Computed values

crystal  symmetry  system  functional  remark  result
aqueous equilibrium [Ge(OH)5]⁻ + C6H8O7 ⇌ [Ge(C6H5O7)(OH)2(H2O)]⁻ + 2 H2O  -  ligand, in any protonation state: citrate  ωB97M-V/SMD//B3LYP-D4 with 12 explicit outer waters  not checked against measurements, and ωB97M-V/SMD's mean absolute error on binding constants is 1.8 log units  log_10 K (25 °C) 12.0; standard reaction free energy ΔG° at 25 °C -68.2 kJ mol⁻¹
Heusler LuPd2In  Fm-3m  -  r2SCAN + Boltzmann transport with electron-phonon scattering  this method missed its lab check  intrinsic (phonon-limited) resistivity ρ at 295 K 15.1 μΩ-cm; carrier mean free path of the electrons at 295 K, as the ρλ product over the electron-phonon resistivity 6.68 nm
breakup of adsorbed Al(CH₃CH(CH₂)CH₃)I into surface-bound AlI and CH₃CH(CH₂)CH₃ fragments on the Al/Sc-terminated (111) face of Al₃Sc  -  -  RPBE//rev-vdW-DF2  this method puts whole depositions too far uphill  energy of reaction with all species adsorbed separately 0.42 eV
gaseous TiCp(NH2)  -  name: amido(cyclopentadienyl)titanium  ωB97M-V//ωB97X-D3(BJ)  -  Ti 3d character of the orbital vacated on vertical ionization 64 %; Ti 4s character of the orbital vacated on vertical ionization 28 %; rms radius of the orbital vacated by ionization without geometry relaxation 1.5 angstrom
bixbyite indium oxide  Ia-3, no. 206  F-Ge pair (Fᵢ–Ge_In), charge +1, spin 1/2, on the In site with 6 O at a mean 2.18 Å, about C1 symmetry, nucleus: In with 6 O at 2.12 to 2.31 Å, 4.45 Å from the atom with the most spin  PBEsol on HSE06 geometries  a lower, rearranged state exists; the isotropic part lacks core polarization  A_iso(¹¹⁵In) -46.6 MHz; ¹¹⁵In anisotropic HF coupling A_aniso (A∥ = A_iso + 2A_aniso) 4.93 MHz
reaction Ru(EtCp)(dmpd)(g) + 14 (CH3)2NNH2(g) → Ru(s) + 14 CH3NCH2(g) + 14 HCN(g) + 24 H2(g)  -  dmpd: 2,4-dimethylpentadienyl  RPBE//rev-vdW-DF2  this method missed its lab check, putting depositions too far uphill  electronic reaction energy ΔE_r 20.36 eV; Δ_rG at 200 °C, p_i = 1 bar for every gas -12.31 eV; Δ_rG at 300 °C, p_i = 1 bar for every gas -17.66 eV; Δ_rG at 400 °C, p_i = 1 bar for every gas -23.10 eV
gaseous OsS2⁺  -  doublet, cation of: osmium disulfide  ωB97X-D3(BJ)  -  ZPE correction 0.089 eV
POF₃ adsorbed on the Rh (211) facet  -  -  rev-vdW-DF2  some starts fell apart, so it may be short-lived  adsorption-induced change in zero-point energy -0.03 eV; net Bader charge of the adsorbate -0.66 e; Δφ on adsorption at 1.07 nm² per adsorbate 0.65 eV; highest harmonic wavenumber of the adsorbate 829 cm⁻¹
interstitial H in amorphous In-Ga oxide (In:Ga = 1:5)  -  180-atom sample no. 5, Fermi level at the conduction band minimum, against ½H2  HSE06  a learned potential made the glass; not checked against measurements  formation energy at the most stable site in charge state +1 -0.53 eV; formation energy at the most stable site in charge state -1 (hydride only at charge -1) 0.37 eV
dissociative ionization of gaseous ZrCl₃(OAc) to ZrCl₃⁺ + OAc + 2e⁻ by electron impact  -  -  ωB97M-V//ωB97X-D3(BJ)  not checked against measurements  thermochemical threshold at 0 K 13.25 eV
gaseous MgO⁺  -  doublet, cation of: magnesium monoxide  ωB97X-D3(BJ)  -  R_Mg–O 1.818 angstrom
atomic O on the Ni-terminated δ-Ni2Si(100) surface  -  axes b < a < c, the most weakly bound atom of an adsorbed layer of 5.7 O atoms/nm² (3 per cell), with the others left on the surface, most stable site  rev-vdW-DF2  metastable, as a structure with a displaced host atom lies lower  maximum displacement d_max of any host atom in response to all O in the supercell 0.50 angstrom; substrate deformation energy per supercell caused by all its O atoms 0.68 eV
gaseous InMe(AsH3)  -  name: (arsine)(methyl)indium  ωB97M-V//ωB97X-D3(BJ)  more diffuse functions might bind the anion more  In 5p character of the added electron's orbital in the geometry-optimised anion 84 %; H 1s character of the added electron's orbital in the geometry-optimised anion 8 %; As 4p character of the added electron's orbital in the geometry-optimised anion 5 %; RMS orbital radius of the additional electron in the relaxed negative ion 2.9 angstrom
Mo-site Au in free-standing 2H-MoTe₂ single layer  -  -  dielectric-dependent range-separated hybrid r2SCAN  such values missed their lab check  (0/-1) defect level above the top of the valence band 1.24 eV; (0/-1) defect level below the bottom of the conduction band 0.66 eV; defect level ε(0/-1) with respect to the vacuum level -4.15 eV
Pd₄La₃  R-3, no. 148  cell and coordinates from the r²SCAN meta-GGA  r2SCAN + spin-orbit coupling + Boltzmann transport with a constant mean free path  the same calculation in r2SCAN missed its lab check; the mean Hall coefficient's sign depends on the scattering that is assumed; so anisotropic that a polycrystal's value can lie far from the mean  ordinary low-field Hall coefficient R_H for B ∥ a at 295 K (negative for electrons) -1.61 ×10⁻¹⁰ m³/C; ordinary weak-field Hall coefficient at 295 K with the field along the c axis (negative for electron-like carriers) 1.29 ×10⁻¹⁰ m³/C; orientation-averaged normal Hall coefficient at 295 K (low field, negative for n-type conduction) -0.645 ×10⁻¹⁰ m³/C
amorphous Ta₂O₅ surface bearing 4.7 OH groups per nm²  -  reaction O-[C5H13O2Si]* + HfCl4 → O-HfCl3* + [C5H13O2Si]Cl at a full inhibitor layer of trimethoxy(propyl)silane (bound by Si(nPr)(OMe)3 + H* → SiC5H13O2* + CH4O; 1.6 per nm²), 1.27 nm² supercell  HSE06-D3(BJ)//r2SCAN+rVV10  not checked against measurements; one patch of a glass that a learned potential made; the slab has a lower form  E_TS relative to the separated reactants 0.32 eV; reaction barrier from the adsorbed state 1.96 eV; reaction energy from the separated reactants to the adsorbed products -0.87 eV; energy of the separated products relative to the separated reactants 0.40 eV
a shorted capacitor of tetragonal (P4mm) KNbO3 (001) between Pd(001) electrodes  -  16 cation planes thick, ending in NbO2 below and KO above, fcc Pd strained to fit the film, abrupt single-domain model, polarized toward the top interface, at the interface that the polarization points toward  r2SCAN+rVV10  not checked against measurements  areal number density of film O to electrode Pd contacts 6.3 per nm²; minimum O(film)–Pd(electrode) interatomic distance d_min 2.31 angstrom; mean interfacial bond length between film O and electrode Pd 2.31 angstrom; areal number density of film K to electrode Pd contacts 31.7 per nm²; minimum K(film)–Pd(electrode) interatomic distance d_min 2.77 angstrom; mean interfacial bond length between film K and electrode Pd 3.50 angstrom
RuSi  Pm-3m  Ru-Si divacancy  PBEsol  the same calculation in r2SCAN missed its lab check on diffusion in compounds  E_mig 2.40 eV; Q (formation plus migration), stoichiometric crystal at 300 °C 4.31 eV; diffusion barrier with the lowest metastable state along the pathway as the energy zero 2.40 eV
Br/Cu(110) with 2.8 Br atoms nm⁻² adsorbed on the originally clean surface  -  removal of one surface atom as CuBr(g), 0.72 nm² surface cell  rev-vdW-DF2//r2SCAN+rVV10  not checked against measurements; an upper bound  energy of removal at the most favourable site found, using surface ligands where any are needed 3.76 eV
Al(111)/w-Al₀.₆₇Sc₀.₃₃N(0001)/Al(111) capacitor in short circuit  -  MFM stack with abrupt interfaces, single-domain FE of 16 cation layers, lower-fraction cation in ordered zigzag chains, FCC aluminum strained to the FE lattice  r2SCAN+rVV10  not checked against measurements; an electrode reconstructed  E_z in the film (+z along the out-of-plane polarization) 0.6 MV/cm
bare W(110)  -  reaction MoCp2H2 → MoH(C5H5)2* + H* (MoCp2H2 = bis(cyclopentadienyl)dihydridomolybdenum) at a full inhibitor layer of (dimethylamino)trimethylsilane (bound by SiMe3(NMe2) → SiC5H14N* + ½ H2; 2.0 per nm²), 1.48 nm² cell  r2SCAN+rVV10  the inhibitors move aside, over an unknown barrier  transition-state Mo–H distance (reacting atoms) 2.23 angstrom; transition-state Mo–W distance (reacting atoms) 2.89 angstrom; transition-state H–W distance (reacting atoms) 2.26 angstrom
Pd ad-cluster of 2 atoms on Co(0001)  -  most favorable adsorption geometry found, cluster unreacted with the surface  RPBE  the same calculation in r2SCAN+rVV10 missed its lab check  binding energy per atom relative to isolated adatoms (positive = bound) 0.10 eV; energy required to detach a single atom from the cluster onto the bare surface as an isolated adatom 0.20 eV; cohesive energy per atom of the adsorbed cluster, including its bonding to the surface, vs. free atoms (positive = bound) 2.94 eV
O vacancy in the near-interface region of crystalline monoclinic HfO₂(001) on amorphous SiO₂  -  0.6 Å into the amorphous SiO2 from interface 2, at a site bonded to 1 Hf + 1 Si, Fermi level at the VBM of monoclinic HfO2, against O2 molecules  HSE06  one site in one model; not converged with the cell's size; not checked against measurements  ΔE_f, charge state +2 -1.66 eV
Si(001)-(2×1):H surface, apart from the reacting sites  -  reaction SiH3Cl(g) → SiH3* + Cl* (dissociative adsorption) at neighbouring atoms of two dimers in one row (bare Si and bare Si), 2.36 nm² surface cell  r2SCAN+rVV10  not checked against measurements  E_ads of the unreacted molecule (negative = bound) -0.31 eV; reaction energy relative to the separated reactants -2.54 eV